At the MGGAC level, VRhCoIr [Pmmm] shows a calculated band gap of 0.0 eV.
At the DD-r2SCANH level, ScGaAl$_{2}$N$_{4}$ (scandium gallium aluminum nitride) [Pm] (ordered, space group Pm, 62% unlike pairs) shows a calculated band gap of 5.1 eV.
At the r2SCAN level, intermetallic InAuSn [I4/mmm] shows a calculated band gap of 0.0 eV.
At the PBEsol+D3(BJ) level, LiBGeS$_{4}$ [C2] shows a calculated band gap of 1.4 eV.